Task: estimate the ωB97M(2) with measured sublimation enthalpies result for the reaction Ru(Me-amd)2(CO)2(g) + 2 Al(CH3)3(g) → Ru(s) + 2 Al(Me-amd)(CH3)2(g) + C2H6(g) + 2 CO(g) (Me-amd: N,N'-dimethylacetamidinate) (remark: the same calculation in ωB97M-V missed its lab check).
Answer: enthalpy of reaction at 298 K -2.25 eV

Task: estimate the DFT (r2SCAN) result for a Zn atom (neighbours O at 1.99, 2.04 and 2.06 Å; H at 1.71 Å; nearest metal Ga at 3.13 Å; 1.71 Å from the defect) at an O vacancy holding one H (charge 0; as H on metal; the missing O was bonded to 4 Zn; nearest metals Zn at 2.0 Å, Zn at 2.0 Å, Zn at 2.0 Å, Zn at 2.2 Å and Zn at 3.2 Å) in amorphous In-Ga-Zn oxide (In:Ga:Zn = 1:3:6) (remark: not checked against measurements; a learned potential made the glass; it may ionize in a larger cell; the isotropic part lacks core polarization; this form is never the stable one in HSE06).
Answer: a_iso(⁶⁷Zn) -16.9 MHz, smallest-magnitude principal value of the ⁶⁷Zn hyperfine tensor -14.4 MHz, ⁶⁷Zn hyperfine coupling A_yy (intermediate-magnitude principal value) -17.0 MHz and largest-magnitude ⁶⁷Zn A-tensor principal component -19.3 MHz

Q: What does LAK on r²SCAN geometries give for a Zn atom (neighbours O at 1.92, 1.98 and 2.02 Å; H at 1.60 Å; nearest metal In at 2.85 Å; 1.6 Å from the defect) at interstitial H (charge -1; as H on metal; nearest metals Zn at 1.6 Å, In at 2.3 Å, In at 2.5 Å, Zn at 2.8 Å and In at 3.1 Å) in non-crystalline In-Zn oxide of metal composition In:Zn = 1:2 (remark: such values missed their lab check; a learned potential made the glass; the structure isn't a minimum in HSE06; usually not the lowest form at this charge; includes a lasting rearrangement of the glass)?
A: The C_Q(⁶⁷Zn) is -18.1 MHz and the electric-field-gradient (EFG) asymmetry η is 0.46.

Task: estimate the DFT (LDA) result for wz-GaN with Hf and compensating vacancies on 18.8% and 6.25% of the cation lattice sites, respectively (stress-free, one quasi-random Ga36Hf9N48 cell) (remark: not checked against measurements).
Answer: longitudinal acoustic velocity along c (open circuit) 5.54 km s⁻¹

Q: What does transition-state theory on ωB97M-V//r²SCAN+rVV10 give for the reaction O-H* + MoOCl4 → O-MoOCl3* + HCl (first ligand exchange) on α-cristobalite SiO2(101) with 4.9 single silanols per nm² (1.63 nm² cell) (remark: r2SCAN+rVV10 missed its lab check on barriers; the products lie above the transition state)?
A: The log10 of the reaction rate per free site in s⁻¹ from the gas at 1 Torr and 100 °C is 4.4, the log10 of the reaction rate per free site in s⁻¹ from the gas at 1 Torr and 200 °C is 3.5, the log10 of the reaction rate per free site in s⁻¹ from the gas at 1 Torr and 300 °C is 3.0, the log10 of the reaction rate per free site in s⁻¹ from the gas at 1 Torr and 400 °C is 2.7, the base-10 logarithm of the rate constant (s⁻¹) at 100 °C, with the adsorbed state as the initial state is 4.7 and the base-10 logarithm of the rate constant (s⁻¹) at 200 °C, with the adsorbed state as the initial state is 6.5.

Task: estimate the hybrid DFT (HSE06) result for the tetragonal polymorph of ZrO2 (P42/nmc) with 6.25% of its cations replaced by La, one cation plane normal to the polar phase's b axis being filled before the adjacent one is started, and 1.56% of its O sites left vacant to balance the charge (stress-free, Zr30La2O63 cell) (remark: the same calculation in r2SCAN+rVV10 missed its lab check; the tetragonal cell is distorted, and is tetragonal only on average).
Answer: mean static relative permittivity at constant strain 46.0, smallest principal component of the clamped static dielectric tensor 22.9, intermediate principal value of the clamped static dielectric tensor 48.5 and largest principal static relative permittivity ε^S 66.6

Task: estimate the scalar-relativistic Hartree-Fock result for an isolated pair of neutral I and Xe atoms (lowest electronic state found, head-on collision, by centre-of-mass energy) (remark: not checked against measurements).
Answer: minimum internuclear distance at a collision energy of 1 eV 2.893 Å, minimum internuclear distance at a collision energy of 3 eV 2.509 Å, minimum internuclear distance at a collision energy of 10 eV 2.104 Å, minimum internuclear distance at a collision energy of 30 eV 1.733 Å, minimum internuclear distance at a collision energy of 100 eV 1.355 Å and minimum internuclear distance at a collision energy of 300 eV 1.042 Å

Task: estimate the PBE0-D3(BJ)/SMD//B3LYP-D4 with no outer waters result for the reaction of [Ni(H2O)6]²⁺ with CH3O3S⁻ in water to give [Ni(CH3O3S)(H2O)5]⁺ and H2O (ligand, in any protonation state: methanesulfonate) (remark: the same calculation in ωB97M-V/SMD missed its lab check; the method's mean absolute error on like measurements is 8.8 log units).
Answer: log10 of the association constant at 25 °C 3.4

Task: estimate the rev-vdW-DF2 result for an ordered monolayer of the thiol C6H5F9S (R-SH → RS* + ½ H2, R = 1H,1H,2H,2H-perfluorohexyl) on bare W(110) surface (remark: this kind of calculation missed its lab check).
Answer: surface density that minimises the energy per adsorbed molecule (2.36, 2.83 and 3.54 compared) 2.36 molecules/nm²

Q: What does LAK + Boltzmann transport with a constant mean free path give for InPtSc (P-62m, No. 189) (r2SCAN structure) (remark: the same calculation in r2SCAN missed its lab check; so anisotropic that a polycrystal's value can lie far from the mean)?
A: The ordinary Hall effect (OHE) coefficient in a weak a-axis magnetic field at 295 K (negative for electrons) is 1.48 ×10⁻¹⁰ m³/C, the initial slope dρ_H/dB of the ordinary Hall resistivity at 295 K for B ∥ c (negative if electron-like) is 9.77 ×10⁻¹⁰ m³/C and the direction-averaged ordinary low-field Hall coefficient R_H at 295 K (negative for electrons) is 4.24 ×10⁻¹⁰ m³/C.

Q: What does PBEsol ΔSCF on r²SCAN+rVV10 geometries give for an N atom (bonded to 2 C and Si, and to Ti of the surface; one of 2 alike) of intact adsorbed SiH(NMe2)3 on bare TiN(100) (coverage 0.86 per nm²) (remark: its lab check passed, but had no case like this; the hole is probably overscreened in this small cell)?
A: The N 1s BE (vs. E_F, one-point calibration to experiment) is 399.56 eV and the ΔBE(N 1s) vs. the substrate peak is 2.12 eV.

Q: What does ωB97X-D3(BJ) give for gaseous Zn(SMe)2⁺ (doublet, cation of: bis(methanethiolato)zinc)?
A: The Hirshfeld charge on Zn is 0.56 e, the least positive Hirshfeld charge on one methanethiolato ligand is -0.03 e, the most positive Hirshfeld charge on one methanethiolato ligand is 0.47 e, the Hirshfeld atomic spin population of zinc is 0.02, the lowest Hirshfeld spin population on one methanethiolato ligand is 0.05 and the highest Hirshfeld spin population on one methanethiolato ligand is 0.93.

Q: What does DFT-PBEsol give for zinc- and titanium-codoped wurtzite AlN, with 16.7% and 16.7% of cation sites occupied, respectively (stress-free, one quasi-random Al32Zn8Ti8N48 cell, single domain) (remark: the same calculation in r2SCAN+rVV10 missed its lab check)?
A: The piezoelectric strain coefficient d33 is 9.6 pm/V, the piezoelectric strain coefficient d31 is -3.8 pm/V, the piezoelectric strain coefficient d15 is -2.9 pm/V and the d33,f (clamped film, along c) is 6.20 pm/V.

Task: estimate the transition-state theory on HSE06-D3(BJ)//r²SCAN+rVV10 with a ωB97M-V cluster correction result for the reaction AsH3(g) + Cl* → AsH2* + HCl(g) (exchange with a surface group; the two bonds swap partners) at a surface Si atom on Cl-terminated Si(110) (1.25 nm² cell) (remark: not checked against measurements; includes the strain of a crowded layer).
Answer: log10 of the reaction rate per free site (s⁻¹) from the gas phase at 1 Torr and 400 °C -22.5, log10 of the reaction rate per free site (s⁻¹) from the gas phase at 1 Torr and 600 °C -16.9, log10 of the reaction rate per free site (s⁻¹) from the gas phase at 1 Torr and 800 °C -13.4 and log10 of the reaction rate per free site (s⁻¹) from the gas phase at 1 Torr and 1000 °C -10.9

Task: estimate the r²SCAN+rVV10 result for an isolated slab with 4 metal-atom layers built from bulk ferroelectric Pca21 Hf0.5Zr0.5O2 in the (111) orientation (polar axis c, Hf and Zr in alternate planes, 1×2 cell, with 1 × (O²⁻ added on the positive face and O²⁻ taken off on the negative face) per 91 Å² cell) (remark: not checked against measurements).
Answer: surface stress along the 7.14 Å cell edge (tensile positive) 4.05 N/m, surface stress f_⊥ (perpendicular to the 7.14 Å cell edge, positive for tension) 3.90 N/m and absolute off-diagonal component of the surface stress tensor, with one axis along the 7.14 Å cell edge 0.67 N/m

Task: estimate the rev-vdW-DF2 result for CH3OH* → CH3O* + H* on Rh(211) (remark: this method missed its lab check).
Answer: E_a from the adsorbed reactant 0.51 eV and energy of the activated complex relative to the reactant in the gas phase -0.31 eV